DFT results

Compound & Space group & Case & Functional & Result \\
\hline
Cr10SnGe & Cmmm & 1 + 1 superlattice & PET-OMat-S (machine-learned potential) & V/N 12 Å³/atom \\
orthorhombic Ba2 Nb1 O6 Zr1 & Pmma & 2/2 superlattice & r2SCAN & E_f -3.4 eV per atom \\
orthorhombic S1 Se2 Te1 Zn4 & P2221 & 2/2 superlattice & r2SCAN & V/N 23 Å³/atom \\
trigonal Bi1 Cs2 S4 Sb1 & P3m1 & 3/3 superlattice & HSE06 & V/N 30 Å³/atom \\
monoclinic Ca2 Mg2 N6 Nb1 Ta1 & C2 & 1/1 superlattice & HSE06 & E_f -1.2 eV per atom \\
orthorhombic Cd2 Hg1 Mg1 Se4 & P2221 & 2/2 superlattice & BLYP & V/N 30 Å³/atom \\
tetragonal Ca1 Ge1 Ni2 Si1 & P4/nmm & - & r2SCAN & near-Fermi-level density of states (DOS, window half-width ≈ 0.4 eV) 0.542 states/eV per atom \\
tetragonal Fe1 Rh1 Zr4 & I422 & - & r2SCAN & E_f -0.3 eV per atom \\
Co4Ni4N & Pmm2 & 2 + 2 superlattice & PBEsol & near-Fermi-level density of states (DOS, window half-width ≈ 0.4 eV) 1.235 states/eV per atom; spin polarization P close to the Fermi level -51.23 %; highest spin magnetic moment among all atomic sites 1.905 Bohr magnetons \\
CuAuAgIn & P21/m & 2 + 2 superlattice & PET-OMAD-S (machine-learned potential) & B_0 111 GPa \\
tetragonal Cu6 Ni1 Pt1 & P4/nmm & 2/2 superlattice & r2SCAN & ρ_calc 11.11 g/cm3; mean nearest-neighbour distance 2.526 Å; unit cell dimension a 3.675 Å; lattice parameter c 14.05 Å; average distance between Pt and its 12 nearest neighbours 2.600 Å; average distance between Ni and its 12 nearest neighbours 2.523 Å \\
orthorhombic Ag1 La1 O3 & Ama2 & - & TASK & optical absorption threshold at 10 per micron 2.088 eV; reflectance (589 nm) 28.75 %; n at 589 nm 3.224; extinction coefficient k at 589 nm 0.506; n at 193 nm 1.983; extinction coefficient k at 193 nm 0.359 \\